First-principles data

When Sb on the Si site at the coincidence interface between B20 CoSi(001) and N-terminated TiN(111) (one solute atom per 1.15 nm², with TiN strained 1.5% and -2.4% to fit a 6:15 surface-cell match at 0° rotation) is calculated with DFT-PBEsol (remark: the same calculation in r2SCAN missed its lab check; an idealized interface, with no sites tried inside the TiN; the interface was relaxed in a higher electronic state), the Rice-Wang strengthening energy per solute atom (positive = strengthening, negative = embrittling), solute remaining on the CoSi surface is -1.43 eV.
We ran binary-encounter-Bethe (BEB) theory on G0W0 levels//ωB97X-D3(BJ) on gaseous WH4 (name: tungsten tetrahydride) (remark: not checked against measurements) and found that its 70 eV total electron ionisation (EI) cross-section is 7.95 Å², its 100 eV total electron ionisation (EI) cross-section is 7.49 Å², its 200 eV total electron ionisation (EI) cross-section is 5.71 Å², its 500 eV total electron ionisation (EI) cross-section is 3.27 Å² and its 1000 eV total electron ionisation (EI) cross-section is 1.96 Å².